First-principles data

[HSE06 on r²SCAN+rVV10 geometries] free-standing (112) slab of tetragonal (P42/nmc) Hf₀.₅Zr₀.₅O₂ with 8 cation layers, indexed on a 3.6 × 3.6 × 5.2 Å cell, Hf and Zr in alternate planes, with 1 × (O replaced by 2 F) on each face per 37 Å² cell (remark: not checked against measurements; it may have no barrier to the lower form; only metastable; the k-mesh can miss a band edge): bulk-based electron affinity of the surface with the higher vacuum level = 3.96 eV, bulk-referenced electron affinity (lower-vacuum-level side) = 3.72 eV